Computed values

cubic Zr<sub>3</sub>V<sub>3</sub>C (space group Fd-3m, No. 227) by DFT-r2SCAN => bulk elastic modulus 109 GPa
orthorhombic Ti<sub>3</sub>Sn<sub>7</sub>O<sub>20</sub> (space group Cmmm, No. 65) by a photovoltaic cell's simulation (drift-diffusion, with HSE06's gap and AMSET on r2SCAN's bands) => monochromatic cell efficiency η at 405 nm 0.00 %
BeZnSi2P4 (space group I-4), (102) surface by DFT-r2SCAN => surface formation energy 1.1 J m-2
V2Cr2C3 (space group C2/m), (201) surface by DFT-r2SCAN => surface formation energy 2.1 J m-2
hexagonal ScRhGe (space group P-62m, No. 189) by r2SCAN+rVV10 => magnetic moment per atom 0.0 μB per atom
orthorhombic KSi<sub>2</sub>N<sub>3</sub> (space group Cmc2<sub>1</sub>, No. 36) by DFT-HSE06 => computed E<sub>g</sub> (direct) 5.49 eV
rhombohedral CsCa(NO<sub>2</sub>)<sub>3</sub> (space group R3, No. 146) by DFT-HSE06 => computed bandgap 4.7 eV
orthorhombic Mn<sub>3</sub>FeGe<sub>2</sub> (space group Ibam, No. 72) by r2SCAN+DMFT at 600 K with a fixed double counting, paramagnetic => E<sub>g</sub> (DMFT, paramagnetic) 0.0 eV, DMFT local moment μ<sub>loc</sub> (instantaneous) 3.53 Bohr magnetons, long-time μ<sub>loc</sub> (DMFT) 3.32 Bohr magnetons
cubic Au<sub>2</sub>ZrAl (110) surface (space group Fm-3m, No. 225) by DFT-r2SCAN => work function 4.6 eV
ZnIn2SnO6 (space group R3) by r2SCAN+rVV10 => bulk elastic modulus 183 GPa
hexagonal HfCoGa (space group P-62m, No. 189) by r2SCAN+DMFT at 600 K with a fixed double counting => DMFT magnetic-ion character of the band-edge states (lesser of the two edge values, 0 if there is no gap or a broad band defines it) 0.00 %
monoclinic Zr<sub>5</sub>As<sub>2</sub>Te<sub>4</sub> (space group C2/m, No. 12) by r2SCAN+rVV10 (remark: the magnetic order is undecided) => largest local moment 0.17 Bohr magnetons, J<sub>s</sub> 0.02 T, absolute DOS spin polarization at E<sub>F</sub> 8 %, min(E<sub>non</sub>-FM) − E<sub>FM</sub> 2 meV per magnetic atom
trigonal Bi<sub>2</sub>FeO<sub>6</sub> (space group P321, No. 150) by r2SCAN+U => largest local moment 3.96 Bohr magnetons, J<sub>s</sub> 0.45 T, absolute DOS spin polarization at E<sub>F</sub> 11 %, min(E<sub>non</sub>-FM) − E<sub>FM</sub> 6 meV per magnetic atom
monoclinic InRuO<sub>4</sub> (space group P2<sub>1</sub>/c, No. 14), double counting: following, bands: r2scan, kelvin: 600 by r2SCAN+DMFT at 600 K, paramagnetic => largest long-lived local moment along one axis in paramagnetic DMFT 2.22 Bohr magnetons, largest single-axis instantaneous local moment from dynamical mean-field theory 2.576 Bohr magnetons
Tl3MnO6 (space group R-3) by DFT-HSE06 => D<sub>calc</sub> 9.34 g/cm3, energy above the lowest-energy combination of other phases 52 meV per atom
ZnIn2SnP4 (space group I-42m) by AFQMC on cohesion (against r2SCAN) => AFQMC correction to the cohesive energy 0.10 eV atom⁻¹
cubic V<sub>3</sub>Co<sub>20</sub>B<sub>6</sub> (100) surface (space group Fm-3m, No. 225) by DFT-r2SCAN => surface formation energy 2.9 J m-2
Mg2Si2SbP3 (space group C2) by DFT-r2SCAN => ΔH<sub>f</sub> -0.4 eV atom⁻¹
monoclinic Ba<sub>2</sub>P<sub>7</sub>Br (space group P2<sub>1</sub>/m, No. 11) by DFT-HSE06 => computed bandgap 2.3 eV
monoclinic Ba<sub>4</sub>Mg(CN<sub>2</sub>)<sub>4</sub>F<sub>2</sub> (space group P2<sub>1</sub>/c, No. 14) by DFT-r2SCAN => ΔH<sub>f</sub> -1.4 eV atom⁻¹
hexagonal CaAuP (space group P6<sub>3</sub>/mmc, No. 194) by DFT-r2SCAN => magnetic moment per atom 0.0 μB per atom
cubic ZnMnFe<sub>4</sub>O<sub>8</sub> (space group F-43m, No. 216) by r2SCAN+U => energy lowering from the trial's own spin structure to the most stable one found, whether collinear or non-collinear 0.0 meV per magnetic atom, stabilisation energy of non-collinear magnetic order at fixed crystal structure 0.0 meV per magnetic atom, stabilisation energy of non-collinear magnetic order with respect to the lowest-energy collinear order 0.0 meV per magnetic atom, energy gain of noncoplanar order over the lowest coplanar or collinear state 0.0 meV per magnetic atom, ΔE = E(FM) − E(lowest order, noncollinear included) 113 meV per magnetic atom, magnetisation μ₀M with spins free to rotate 1.14 T
monoclinic Sr<sub>3</sub>B<sub>2</sub>S<sub>6</sub> (001) surface (space group C2/c, No. 15) by DFT-r2SCAN => ionization potential (IP) 5.0 eV
tetragonal Cu<sub>3</sub>Mn<sub>3</sub>O<sub>8</sub> (space group P4<sub>3</sub>2<sub>1</sub>2, No. 96) by r2SCAN+U => ΔH<sub>f</sub> -1.5 eV atom⁻¹